Calculated properties

When SrSi8 (R-3m) is calculated with r2SCAN meta-GGA, the heat of formation is -0.10 eV per atom.
We ran r²SCAN+rVV10 on orthorhombic ScAlP (Cmcm) and found that its heat of formation is -0.89 eV per atom.
When orthorhombic ScRhIr5SnB (Imm2) is calculated with r2SCAN meta-GGA, the heat of formation is -0.51 eV per atom.
We ran r2SCAN meta-GGA on trigonal W3Sn2 (P-3m1) and found that its heat of formation is 0.05 eV per atom.
We ran r²SCAN+U on orthorhombic PdTiO2 (Cmcm) and found that its heat of formation is -2.34 eV per atom.
We ran r²SCAN+rVV10 on monoclinic Ni2Cr2Se5 (C2/m) and found that its heat of formation is -0.61 eV per atom.
We ran r2SCAN meta-GGA on monoclinic GeIrO3 (Pm) and found that its heat of formation is -1.29 eV per atom.
We ran r2SCAN meta-GGA on rhombohedral YMgScZrO6 (R3) and found that its heat of formation is -3.59 eV per atom.
We ran r2SCAN meta-GGA on orthorhombic BaZrSnO5 (Imm2) and found that its heat of formation is -2.91 eV per atom.
We ran r2SCAN meta-GGA on monoclinic YNiRuIrPdZn (Cm) and found that its heat of formation is -0.45 eV per atom.
We ran r²SCAN+rVV10 on monoclinic Li3CaCuTe3 (P21/m) and found that its heat of formation is -1.12 eV per atom.
When triclinic IrMoO5 (P-1) is calculated with r²SCAN+rVV10, the heat of formation is -1.59 eV per atom.
When rhombohedral Ti2W5Fe6 (R-3m) is calculated with r2SCAN meta-GGA, the heat of formation is 0.03 eV per atom.
We ran r²SCAN+rVV10 on Fe2P-type Mn2P (P-62m) and found that its heat of formation is -0.57 eV per atom.
When monoclinic Sn2SiTe6 (Cm) is calculated with r²SCAN+rVV10, the heat of formation is -0.13 eV per atom.
When TiRu3B2 (Pnma) is calculated with r2SCAN meta-GGA, the heat of formation is -0.52 eV per atom.
We ran r2SCAN meta-GGA on hexagonal Ag3Ni2O6 (P63/mcm) and found that its heat of formation is -0.49 eV per atom.
When LaBiSbO6 (P21/c) is calculated with r²SCAN+rVV10, the heat of formation is -2.14 eV per atom.
When PbGe2O6 (P21212) is calculated with r2SCAN meta-GGA, the heat of formation is -1.51 eV per atom.
We ran r²SCAN+rVV10 on monoclinic Y2Co2Se5 (C2/c) and found that its heat of formation is -1.25 eV per atom.
We ran r2SCAN meta-GGA on monoclinic SrY2BiSe6 (Pc) and found that its heat of formation is -1.69 eV per atom.
When hexagonal NiO (P63/mmc) is calculated with HSE06 hybrid DFT, the heat of formation is -1.40 eV per atom. When NiO (Fm-3m) is measured, the formation enthalpy is -244 kJ/mol (298 K).
We ran r²SCAN+rVV10 on trigonal Sn4As2Se (P-3m1) and found that its heat of formation is -0.15 eV per atom.
When monoclinic Na7AgPd4Te7Se (Cm) is calculated with r2SCAN meta-GGA, the heat of formation is -0.74 eV per atom.